With B3LYP-D4/C-PCM, we obtain for the second transition state in the aqueous cleavage of the Ge-Ge bond of Ge(OH)2F-GeH3 (a cluster model of germanium) by HF2⁻ (3 further explicit waters, etchant at 1 mol/L, associative path; at this point: Ge-F forms and 2 H transfers) a Ge-Ge bond distance (bond to the leaving group) of 2.433 angstrom, an abs(ν_imag) of 66 cm^-1, a length of the partially formed Ge-F bond of 2.618 angstrom and an angle of the bond being formed to the leaving-group bond of 72 degrees.

Calculations on the intermediate in the aqueous cleavage of the Ge-Ge bond of Ge(GeH3)2(OH)-GeH3 (a cluster model of germanium) by F⁻ with NH4⁺ (3 further explicit waters, etchant at 1 mol/L, its parts already together, direct path with no adduct; at this point: with the bond broken and a new group on the center) with B3LYP-D4/C-PCM yield a Ge-Ge bond distance (bond to the leaving group) of 4.341 angstrom, a length of the new Ge-F bond of 1.865 angstrom and a new bond–leaving group bond angle of 91 degrees.